First-principles data

Compound; Symmetry; Case; Theory; Calculated bandgap energy [eV]
BaAuGa; Pnma, No. 62; with the lattice vectors of CaAuGa; PBEsol; 0.00
KNaBeGeCl6; R3, No. 146; -; HSE06; 5.34
scandium trichloride; Pmmn, No. 59; -; HSE06+D3; 4.34
Na3Ga; P4/mmm, No. 123; -; LDA; 0.00